Computed values

optB88-vdW//rev-vdW-DF2 run on CH3/RuAl(100) adlayer system with Al termination, cell cross-section 1.07 nm^2 (remark: not checked against measurements) finished: mean adsorption energy (per adsorbate, negative for favorable adsorption) at a surface density of 9.3 nm⁻² = -2.00 eV, mean adsorption energy (per adsorbate, negative for favorable adsorption) at a surface density of 10.2 nm⁻² = -1.84 eV, mean adsorption energy (per adsorbate, negative for favorable adsorption) at a surface density of 11.2 nm⁻² = -1.67 eV